DFT results

Compound & Symmetry & System & Functional & Remark & Result \\
\hline
triclinic Mg$_2$Zn$_3$Br$_6$O$_8$H$_8$ & P$\bar{1}$ & - & r²SCAN+rVV10 with independent particles and HSE06's gap, where absorption reaches 1 per μm & by direct transitions alone, 0.09 eV above the indirect gap & photon energy at which the absorption coefficient reaches 1 μm⁻¹ 2.45 eV \\
monoclinic Sn$_2$HgSe$_3$ & C2/c & - & r²SCAN+rVV10 & - & calculated density 6.88 g/cm3; energy relative to competing phases 32 meV atom⁻¹; cohesive energy E$_c$ 2.98 eV/atom \\
GdCuO2 & R-3m & - & HSE06 & - & calculated smallest direct gap 3.99 eV \\
monoclinic MgNa$_2$SiS$_4$(101) & Pc & - & r²SCAN+rVV10 & - & surface energy per unit area 0.44 J/m2 \\
GdBiV2O8 & I-4m2 & - & r2SCAN & - & bulk modulus B$_0$ 129 GPa \\
rhombohedral CrCoO$_3$ & R3c & - & r2SCAN & - & E$_{form}$ -1.85 eV/atom \\
CuSe & F-43m & - & r2SCAN & - & shear modulus G 12 GPa; Young's modulus of elasticity 34 GPa \\
orthorhombic MgNaCsBr$_3$Cl & Pmc2$_1$ & temperature: 300 & Boltzmann equation in PET-MAD, on a structure that the potential relaxed and DFT didn't & - & mean lattice thermal conductivity κ$_L$ at 300 K (BTE, machine learning potential) 0.52 W/mK; lattice contribution to the thermal conductivity at 300 K, maximum over all directions (Boltzmann transport, machine-learnt potential) 0.88 W/mK; LTC in the most thermally resistive direction at 300 K from the phonon Boltzmann equation with MLIP force constants 0.33 W/mK; lattice thermal conductivity anisotropy ratio κ$_{max}$/κ$_{min}$ at 300 K (BTE, machine-learned potential) 2.65; mean lattice contribution to the thermal conductivity at 300 K with all elements monoisotopic (Boltzmann equation, machine-learnt potential) 0.52 W/mK; phonon ⟨Γ/ω⟩ at 300 K (MLIP, BTE) 7.81 % \\
cubic Zn$_4$B$_6$O$_{12}$Se(310) & I$\bar{4}$3m & - & r2SCAN & may be polar & surface energy per unit area 1.31 J/m2 \\
Cu2Ga2Te3Se & C2 & - & r²SCAN+rVV10 & - & maximum directional lattice thermal conductivity at 300 K from the Boltzmann transport equation with r2SCAN 10.37 W/mK \\
monoclinic HfPtO$_4$ & P2/c & - & r2SCAN & - & mean atomic volume 11.6 Å³ per atom \\
orthorhombic BeScB$_2$ & Cmcm & spin-orbit: if heavy & r²SCAN with the coupling to phonons & - & Sommerfeld coefficient γ (r2SCAN, SOC-corrected where applicable) 2.43 mJ/(mol K²) \\
rhombohedral nitrogen trifluoride & R3m & - & r2SCAN & - & calculated density 1.93 g/cm3; energy relative to competing phases -483 meV atom⁻¹; cohesive energy E$_c$ 2.38 eV/atom \\
ZnInAl2As3Se & Pm & temperature: 300 & Boltzmann equation in r²SCAN & - & isotropic average of the lattice thermal conductivity at 300 K at the r2SCAN level 11.5 W/mK; lattice contribution to the thermal conductivity along the least conducting axis at 300 K, calculated by solving the BTE with the r²SCAN functional 10.26 W/mK; κ$_L$,max/κ$_L$,min at 300 K (r2SCAN, BTE) 1.30; mean relative phonon linewidth at 300 K (BTE, r2SCAN) 0.76 %; Wigner coherence term as a fraction of the total lattice thermal conductivity at 300 K (r2SCAN, Boltzmann transport) 0.52 % \\
hexagonal hafnium dichloride & P6$_3$/mmc & - & HSE06+D3 & - & HSE06 Raman shift of the most intense line 238 1/cm; Raman scattering efficiency of the strongest peak above 50 cm⁻¹ (HSE06) 1277.7 10⁻⁹ per cm and steradian; total Raman dS/dΩ (HSE06, non-LO modes with ω > 50 cm⁻¹) 2016.0 10⁻⁹ per cm and steradian; strongest-peak-to-total Raman area ratio A$_{peak}$/A$_{total}$ (HSE06) 63 %; highest Γ-point phonon frequency without LO–TO splitting (HSE06) 341 1/cm \\
LiP & P3221 & - & DD-r²SCANH & - & calculated band gap 0.59 eV \\
K2AlOHF5 & P2 & - & r²SCAN+rVV10 & - & shear modulus G 18 GPa; Young's modulus of elasticity 46 GPa \\
tetragonal Bi$_2$Co$_2$TaSc & I$\bar{4}$2d & - & r2SCAN & - & shear modulus G 71 GPa; Young's modulus of elasticity 180 GPa \\
rhombohedral Ta$_3$HfO$_6$ & R$\bar{3}$ & - & r2SCAN & - & calculated density 9.77 g/cm3; energy relative to competing phases 3 meV atom⁻¹; cohesive energy E$_c$ 7.59 eV/atom \\
tetragonal Ir$_2$BaP$_2$ & I4/mmm & - & r2SCAN & - & magnetic moment 0.00 μ_B/atom \\
monoclinic Si$_2$As$_{11}$ & P2/m & - & r²SCAN+rVV10 & - & calculated density 4.77 g/cm3; energy relative to competing phases 20 meV atom⁻¹; cohesive energy E$_c$ 3.36 eV/atom \\
Pt13V8O42 & C2/m & temperature: 300, grain: 50 & r²SCAN+U & - & four-phonon scattering fraction for heat-carrying modes at 300 K from the Boltzmann transport equation with r2SCAN+U 4.1 %; mean free path at which the normalized cumulative κ$_{ph}$ reaches 0.5 at 300 K in r²SCAN+U BTE calculations 128.4 nm \\
rhombohedral Mg$_3$GeSb$_4$B$_4$F$_{34}$ & R3 & - & r²SCAN+rVV10 & - & magnetic moment 0.00 μ_B/atom \\
orthorhombic silver indium telluride & Pna2$_1$ & temperature: 900, bands: hse06, carriers: holes, doping: 19 & strained cells' stresses (r²SCAN+rVV10) & - & longitudinal elastic constant supplied to AMSET 62 GPa \\
Tl3Sc3Te2Se4 & C2/m & temperature: 900, bands: hse06, carriers: electrons, doping: 19 & AMSET without the carriers' screening of phonons (r²SCAN's bands fitted to HSE06's, with spin-orbit coupling) & - & thermoelectric power from AMSET for 10¹⁹ electrons/cm³ at 900 K -467 μV K⁻¹; n-type PF_max at 900 K calculated with AMSET 4.2 μW/(cm K²); AMSET-calculated best-axis power factor (PF) at 900 K, maximized over electron concentration 5.9 μW/(cm K²); thermoelectric power factor (PF) anisotropy ratio, best/worst axis, with electron doping optimised for the best axis (AMSET, T = 900 K) 2.1; peak dimensionless figure of merit for electron carriers at 900 K with an assumed phonon thermal conductivity κ$_{ph}$ 0.32 \\
tetragonal Al$_4$GaCuSe$_8$ & P$\bar{4}$2m & - & r2SCAN & - & calculated density 4.34 g/cm3; energy relative to competing phases 9 meV atom⁻¹; cohesive energy E$_c$ 3.83 eV/atom \\
Na3Li3ZnO4 & P63mc & - & HSE06 & - & calculated band gap 4.35 eV \\
trigonal Hf$_2$Mg$_2$Te$_4$IBr$_3$ & P3m1 & - & Meep, on r²SCAN+rVV10 & - & wire-grid polarisation extinction ratio for 193 nm light 42.8 dB; WGP transmittance at 193 nm 27 % \\
Li2TiS3 & R-3 & - & HSE06 & - & calculated smallest direct gap 2.02 eV; calculated density 2.70 g/cm3; energy relative to competing phases 6 meV atom⁻¹ \\
trigonal ZrHfCaN$_3$ & P3m1 & wavelength: 555, thickness: 200 & PBEsol & - & minimum plasma energy over polarizations 2.33 eV; plasma frequency anisotropy ω$_p$,mid/ω$_p$,max along the principal axes 1; optical transmission window width above the lowest-energy plasmon 0.00 eV; optical reflectivity at a wavelength of 555 nm 24 %; −Re(ε)/Im(ε) at a wavelength of 555 nm 0.00; CIELAB L* 57 \\
hexagonal BaZnCO$_3$F$_2$ & P6$_3$/m & - & HSE06 & - & calculated smallest direct gap 7.11 eV; calculated density 4.88 g/cm3; energy relative to competing phases 6 meV atom⁻¹ \\
orthorhombic B$_4$CN$_2$ & Imma & - & isotropic Eliashberg theory in r²SCAN & - & T$_c$ obtained from the isotropic Eliashberg equations with the r²SCAN functional 0.0 K \\